Simulation summary

| Compound | Case | Method | Remark | Free-energy increase ΔG at 25 °C between the two states identified by ωB97M-V as setting the barrier [kJ/mol] |
|---|---|---|---|---|
| wet-etch step in which aqueous H₃O⁺ breaks the Si-Br bond of Si(SiH₃)₃-Br (a model cluster for silicon previously etched with a halogen) by acid hydrolysis | 3 added explicit waters, c(etchant) = 1 mol/L, along the associative path | B3LYP-D4/C-PCM | this method missed its lab check; rough, as its top isn't a saddle; probably too high, as the hydronium must stay beside the bond | 90.5 |
| H₃PO₄-aided reaction of Si(NH₂)₃-NHSiF₃ (SiN cluster model) with liquid water to break the Si-N bond | 3 added explicit waters, c(etchant) = 1 mol/L, along the associative path | B3LYP-D4/C-PCM | this method missed its lab check; probably overstates the barrier, as another protonated group would leave first; ωB97M-V's Si-N barriers are far below those from measured etch rates | 106.8 |